Calculated properties

SO3 in P21/c, H substituting for O (site 1 of 3), 1 in 24 by rVV10 → calculated widest gap near the Fermi level 2.985 eV, calculated gap between filled and empty levels 0.752 eV
La$_5$GaTe$_8$ in I$\bar{4}$, Ca$_\text{La}$ defect (site 2 of 2), 1/10 substitution by GGA-PBEsol → calculated widest gap near the Fermi level 0.605 eV, calculated gap between filled and empty levels 0.000 eV
CsRbPdS$_2$ in Imm2 by HSE → lattice constant a 3.679 Å, lattice constant b 7.504 Å, lattice constant c 10.19 Å, density 4.591 g/cm³, mean distance to the nearest neighbour 2.822 Å, shortest distance between two atoms 2.387 Å
Sc$_5$Hf$_3$N$_8$ in R$\bar{3}$m, As$_\text{N}$ defect (next to 3 Hf and 3 Sc), 1/16 substitution by HSE → substitution energy 5.11 eV
Cu$_2$InAlS$_3$Te in P1 by HSE → calculated band gap 1.82 eV
Sr$_2$CuAsO in P2$_1$/m by r2SCAN+rVV10 → hole mass (harmonic mean over directions) 0.319 m_e
Hf$_5$TiC$_3$N$_3$ in P3m1, Si$_\text{C}$ defect (site 1 of 3), 1/9 substitution by HSE → substitution energy 2.99 eV
Au2SnBi2 in P21/m, (010) surface, 6.5 Å film by r2SCAN+SOC → work function 4.18 eV
1T-SnSe$_2$ in P$\bar{3}$m1, Ti$_\text{Sn}$ defect, 1/9 substitution by LDA (remark: doubtful: it includes the strain energy of another functional's geometry) → substitution energy -1.69 eV
BiNbO$_4$ in C2/c, (010) surface plane, film thickness 16.8 Å by HISS+SOC → electron affinity 4.78 eV
VMo in Pm$\bar{3}$m, (110) surface plane, film thickness 6.4 Å by HISS+SOC → work function 4.87 eV
Sc$_2$Al$_3$Ge$_2$ in C2/m by r²SCAN → lattice constant a 9.745 Å, lattice constant b 3.939 Å, lattice constant c 6.490 Å, density 4.258 g/cm³, mean distance to the nearest neighbour 2.616 Å, β of the conventional cell 98.22 °
W3Mo3Al2 in R32, (10-10) surface, 4.0 Å film by PET-MAD-S 1.6 (machine-learned potential) → surface energy 2.86 J/m2
HfZr$_4$Se$_7$Te$_3$ in P3m1, neutral v$_\text{Zr}$ defect (site 4 of 4), supercell of 45 atoms by HSE03 → density of states within about 0.4 eV of the Fermi level 0.283 states/eV per atom
CaLa2Ir, (11-20) film, about 8 Å thick (on the ordered crystal's own axes), with Ba for the outermost Ca by HSE → calculated band gap 0.00 eV
Ru$_2$CoNi in P$\bar{6}$m2, (11$\bar{2}$0) surface plane, film thickness 3.9 Å by PBEsol+SOC → surface energy 3.12 J/m2